Calculated properties

crystal & space group & system & method & remark & net spin magnetic moment per cell [μB] & highest spin magnetic moment among all atomic sites [μB] \\
\hline
Cd2Zn3S5 & Cm & neutral point defect V_Cd (site 1 of 2), 30-atom cell & SOGGA11 & doubtful: the moment doesn't fit the electron count, so bands are partly filled on this k-mesh & 0.581 & 0.090 \\